r2SCAN gives Ru substituting for Al at the (112)[1-10] symmetric tilt grain boundary in θ-CuAl2 (substituting for Al 1.1 Å from the boundary plane, one solute atom per 0.83 nm²) (remark: not checked against measurements; a lower, rearranged form isn't counted) a segregation energy from a substitutional site in bulk CuAl2 (negative if bound) of -0.87 eV.
r2SCAN gives S substituting for Cu at the coincidence interface of Al-terminated θ-CuAl2(001) with O-terminated α-quartz SiO2(0001) (substitution at the most compressed Cu site, coverage one solute per 1.08 nm², 3 and 5 surface cells matched, relative rotation 15°, SiO2 strained 3.5% and -0.4%) (remark: not checked against measurements; an idealized interface, with no sites tried inside the SiO2; the partner has distorted) a segregation energy from a substitutional site in bulk CuAl2 (negative if bound) of -0.37 eV.
r2SCAN predicts that Cl substituting for Al at the coincidence interface of Al-terminated θ-CuAl2(001) with Ti(0001) (substituting on the most open Al site, one solute atom per 1.08 nm², matched at 3:15 surface cells, rotated by 15°, Ti strained by 0.1% and -3.6%) (remark: not checked against measurements; an idealized interface, with no sites tried inside the Ti; the partner has distorted; the host has moments that may be an artifact; the interface was relaxed in a higher electronic state) has a segregation energy from a substitutional site in bulk CuAl2 (negative if bound) of -1.50 eV.
r2SCAN gives P substituting for Cu at the coincidence interface of Al-terminated θ-CuAl2(001) with TiN(001) (A = 0.72 nm² per solute, coincidence lattice of 1:4 surface meshes, azimuthal rotation 0°, TiN strained by 0.3% and 0.3%) (remark: not checked against measurements; an idealized interface, with no sites tried inside the TiN; the solute relaxes over 1 Å off that site) a segregation energy from a substitutional site in bulk CuAl2 (negative if bound) (most stable site) of -0.15 eV.
RPBE gives Cl substituting for Al at the metastable form of the coincidence interface of Al-terminated θ-CuAl2(001) with Ta-terminated WC-type TaN(0001) (A = 1.08 nm² per solute, coincidence lattice of 3:15 surface meshes, azimuthal rotation 15°, TaN strained by 0.1% and -3.7%) (remark: not checked against measurements; an idealized interface, with no sites tried inside the TaN; the clean interface may be only metastable) a segregation energy from a substitutional site in bulk CuAl2 (negative if bound) (most stable site) of -0.56 eV.
rev-vdW-DF2 gives Cl substituting for Al at the coincidence interface of Al-terminated θ-CuAl2(001) with two sheets of graphene (a single solute atom per 1.08 nm², 3:20 in-plane cell ratio, misoriented by 15°, graphene strained 3.5%/-0.4%) (remark: not checked against measurements; an idealized interface, with no sites tried inside the graphene; the solute relaxes over 1 Å off that site) a segregation energy from a substitutional site in bulk CuAl2 (negative if bound) (most stable site) of -1.92 eV.